Calculated properties

Q: What does WC give for CdY2ScC (space group P4/mmm)?
A: The density of states within about 0.2 eV of the Fermi level is 0.854 states/eV per atom.

Task: estimate the DD-RSH-CAM result for antifluorite Rb2S (space group Fm-3m).
Answer: calculated band gap 4.16 eV

Task: estimate the r2SCAN meta-GGA result for BaGa3In (space group I4mm) (lattice fixed to that of BaGa3Al).
Answer: density of states within about 0.2 eV of the Fermi level 0.283 states/eV per atom

Task: estimate the DFT (PBEsol) result for BaNi2Cu3 (space group P6/mmm).
Answer: phonon-limited resistivity at 300 K 18.6 μΩ cm

Task: estimate the N12 result for Ba3Pd3Zn3CdSi2 (space group Cm).
Answer: density of states within about 0.4 eV of the Fermi level 0.569 states/eV per atom

Task: estimate the RS-DDH result for Al3As2Sb (space group P3m1) (biaxial ε_∥ = -1%, (0001) plane).
Answer: calculated smallest direct gap 1.315 eV

Task: estimate the PET-OMAD-S (machine-learned potential) result for PtAgGa6 (space group P-6m2) (remark: doubtful: it relaxed to a cell whose proportions differ from the given one's by over 8%; without LO-TO splitting).
Answer: highest zone-center phonon 183 cm⁻¹

Q: What does DFT (PBEsol) give for K4H2ClBr (space group P2/m) (at 8 GPa)?
A: The static dielectric constant is 4.7.

Q: What does HISS give for Rb2NaCaF6 (space group Fm-3m) (pressurized to 3 GPa)?
A: The volume is 16.5 Å³ per atom.

Task: estimate the N12 result for ordered Mg0.5Zn0.5SiSb1.5P0.5 (space group P1) (remark: doubtful).
Answer: electron effective mass 0.18 electron masses

Q: What does DFT-LDA give for YSc2InN (space group P4/mmm)?
A: The volume is 18.2 Å³ per atom.

Task: estimate the r²SCAN+D3(BJ) result for indium monosulfide (space group Pnnm) (biaxial ε_∥ = +1%, (001) plane).
Answer: static dielectric constant 14.9